Simulation summary

monoclinic C12Cl8N4O2 (space group C2/m, No. 12) / HSE06+D3(BJ) / calculated electronic band gap 2.00 eV
monoclinic BiTeSe3 (space group P21/m, No. 11), at 2 GPa / LAK / calculated electronic band gap 0.00 eV
Ti2CuAl2 (space group R3m), +2% uniaxial strain along [0001], other dimensions held / BEEF-vdW / calculated electronic band gap 0.00 eV
PbTeO3 (space group P21/c) / MS2 / calculated electronic band gap 2.96 eV
Ba2CdP2 (space group Cmc21), on the lattice of Ba2MgP2 / hybrid DFT (HSE06) / calculated electronic band gap 1.40 eV
trigonal ordered Si0.75Ge0.25C (space group P3m1, No. 156) / HSE12 / calculated electronic band gap 3.00 eV
orthorhombic ordered SrTe0.25Se0.75 (space group Imma, No. 74) / hybrid DFT (HSE06) / calculated electronic band gap 2.83 eV
tetragonal Ba-Ir-Pb compound BaIrPb (space group P4/nmm, No. 129), at 8 GPa / r2SCAN+SOC / calculated electronic band gap 0.00 eV